1. In2O3 with an amorphous structure, O atom (bonded to 4 In at 2.08 to 2.32 Å), quenched sample no. 4, free of defects: LAK on r²SCAN geometries (remark: such values missed their lab check; a learned potential made the glass) ¹⁷O quadrupolar coupling constant C_Q -2.03 MHz
2. InGaZnO4 with an amorphous structure, O atom (bonded to 2 In and 2 Ga; 3.10 Å from the defect) at an O vacancy (charge 0; the missing O was bonded to 1 Ga and 3 Zn; nearest metals Zn at 1.7 Å, Zn at 1.8 Å, Ga at 1.8 Å, Zn at 2.6 Å and In at 3.4 Å): LAK on r²SCAN geometries (remark: such values missed their lab check; a learned potential made the glass) ¹⁷O quadrupolar coupling constant C_Q -3.14 MHz
3. amorphous oxide with a metal composition of In:Ga:Zn = 4:2:3, O atom (bonded to 2 In, 1 Ga and 1 Zn; 2.93 Å from the defect) at an O vacancy (charge +2; the missing O was bonded to 2 In, 1 Ga and 1 Zn; nearest metals Zn at 2.0 Å, In at 2.3 Å, In at 2.4 Å, Ga at 2.5 Å and Ga at 2.7 Å): LAK on r²SCAN geometries (remark: such values missed their lab check; a learned potential made the glass) ¹⁷O quadrupolar coupling constant C_Q 2.81 MHz
4. amorphous oxide with a metal composition of In:Ga:Zn = 2:1:2, O atom (bonded to 1 In and 2 Zn; to 1 In, 1 Ga and 2 Zn without the defect; 1.59 Å from the defect) at interstitial H (charge -1; as a hydroxyl; nearest metals Zn at 2.4 Å, In at 2.5 Å, Zn at 2.7 Å, Zn at 2.7 Å and In at 2.9 Å): LAK on r²SCAN geometries (remark: such values missed their lab check; a learned potential made the glass; metals trap two of the electrons, and in HSE06 such forms are almost never as stable as charge +1; includes a lasting rearrangement of the glass; the sign means little, as η is near 1) ¹⁷O quadrupolar coupling constant C_Q -2.73 MHz
5. Ga-Zn-O in the amorphous phase (Ga:Zn at. ratio 5:1), O atom (bonded to 4 Ga; 3.58 Å from the defect) at an O vacancy holding one H (charge -1; as H on metal; the missing O was bonded to 2 Ga and 1 Zn; nearest metals Ga at 1.2 Å, Ga at 1.8 Å, Zn at 2.5 Å, Ga at 3.3 Å and Ga at 3.3 Å): r²SCAN (remark: such values missed their lab check; a learned potential made the glass; metals trap two of the electrons, and in HSE06 such forms are almost never as stable as charge +1; the sign means little, as η is near 1) ¹⁷O quadrupolar coupling constant C_Q 1.35 MHz, η (EFG) 0.91
6. Ga2O3 with an amorphous structure, O atom (bonded to 3 Ga; 2.54 Å from the defect) at interstitial H (charge -1; as a hydroxyl; nearest metals Ga at 2.4 Å, Ga at 2.4 Å, Ga at 2.8 Å, Ga at 3.2 Å and Ga at 3.4 Å): LAK on r²SCAN geometries (remark: such values missed their lab check; a learned potential made the glass; metals trap two of the electrons, and in HSE06 such forms are almost never as stable as charge +1; includes a lasting rearrangement of the glass) ¹⁷O quadrupolar coupling constant C_Q 5.00 MHz
7. In-Ga-O in the amorphous phase (In:Ga at. ratio 1:5), O atom (bonded to 3 Ga at 1.88 to 2.04 Å), quenched sample no. 2, free of defects: r²SCAN (remark: such values missed their lab check; a learned potential made the glass) ¹⁷O quadrupolar coupling constant C_Q 3.68 MHz, η (EFG) 0.62
8. amorphous In-Zn oxide (In:Zn = 5:1), O atom (bonded to 4 In at 2.09 to 2.28 Å), defect-free, quenched sample 2: r²SCAN with semicore states (remark: such values missed their lab check; a learned potential made the glass; the sign means little, as η is near 1) ¹⁷O quadrupolar coupling constant C_Q -2.96 MHz